{"compound": "As2In7P4Sb", "space_group": "Cm, no. 8", "method": "SevenNet-l3i5 (machine-learned potential)", "elastic Debye temperature [K]": 248.9}
{"compound": "MgO2Zn", "space_group": "R-3m, no. 166", "system": "ε_[0001] = -2%, uniaxial", "method": "DFT-PBEsol", "lattice constant a [Å]": 3.022, "lattice constant c [Å]": 14.33, "density [g/cm³]": 5.350, "mean distance to the nearest neighbour [Å]": 2.105, "shortest distance from O to its first shell of neighbours [Å]": 2.096, "longest distance from O to its first shell of neighbours [Å]": 2.133}